Calculated properties

r2SCAN+U+rVV10 run on orthorhombic O₅Sn₃V in Pmmn (remark: the magnetic order is undecided) finished: max. atomic moment = 0.71 μ_B, volume magnetization μ_0M = 0.00 T, energy of the lowest non-ferromagnetic order relative to the ferromagnetic state = 0.0 meV per magnetic atom
HSE06 hybrid DFT run on monoclinic AlB₂O₈V₂ in P2₁/c (remark: the magnetic order is undecided) finished: max. atomic moment = 1.50 μ_B, volume magnetization μ_0M = 0.30 T, energy of the lowest non-ferromagnetic order relative to the ferromagnetic state = 0.0 meV per magnetic atom
r2SCAN+rVV10 run on La2ZnNiS5 in Ima2 finished: max. atomic moment = 1.20 μ_B, volume magnetization μ_0M = 0.00 T, energy of the lowest non-ferromagnetic order relative to the ferromagnetic state = -197 meV per magnetic atom
r2SCAN meta-GGA run on hexagonal BeMn₃Nb₃PSi in P6̄ finished: max. atomic moment = 2.99 μ_B, volume magnetization μ_0M = 0.00 T, abs(P(E_F)) = 0.00 %, energy of the lowest non-ferromagnetic order relative to the ferromagnetic state = -22 meV per magnetic atom
r2SCAN meta-GGA run on tetragonal Cu₃O₃Sr in I4̄m2 finished: max. atomic moment = 0.24 μ_B, volume magnetization μ_0M = 0.00 T, abs(P(E_F)) = 0.00 %, energy of the lowest non-ferromagnetic order relative to the ferromagnetic state = -13 meV per magnetic atom
r2SCAN meta-GGA run on trigonal IrO₆Pt₂ in P3̄m1 (remark: the magnetic order is undecided) finished: max. atomic moment = 0.16 μ_B, volume magnetization μ_0M = 0.04 T, abs(P(E_F)) = 0.00 %, energy of the lowest non-ferromagnetic order relative to the ferromagnetic state = 0.0 meV per magnetic atom
r2SCAN+rVV10 run on tetragonal Ir₂O₇Ru in P4₂/mmc (remark: the magnetic order is undecided) finished: max. atomic moment = 0.35 μ_B, volume magnetization μ_0M = 0.14 T, abs(P(E_F)) = 28 %
r2SCAN meta-GGA run on orthorhombic Co₃Ga₂Nd in Cmmm (remark: 4f moments left out) finished: max. atomic moment = 1.55 μ_B, volume magnetization μ_0M = 0.00 T, abs(P(E_F)) = 0.00 %, energy of the lowest non-ferromagnetic order relative to the ferromagnetic state = -19 meV per magnetic atom
r2SCAN meta-GGA run on trigonal AgAlCrTaVW in P3m1 finished: max. atomic moment = 3.44 μ_B, volume magnetization μ_0M = 0.00 T, abs(P(E_F)) = 4 %
r2SCAN meta-GGA run on orthorhombic As₂CdRbTi in Pmmn finished: max. atomic moment = 0.76 μ_B, energy of the lowest non-ferromagnetic order relative to the ferromagnetic state = -31 meV per magnetic atom
r2SCAN+U run on monoclinic Cu₂O₄Ti in C2/m finished: max. atomic moment = 0.65 μ_B, volume magnetization μ_0M = 0.00 T, energy of the lowest non-ferromagnetic order relative to the ferromagnetic state = -107.7 meV per magnetic atom
r2SCAN meta-GGA run on monoclinic As₂NbV in P2₁/m finished: max. atomic moment = 1.62 μ_B, volume magnetization μ_0M = 0.00 T, abs(P(E_F)) = 0.00 %, energy of the lowest non-ferromagnetic order relative to the ferromagnetic state = -137 meV per magnetic atom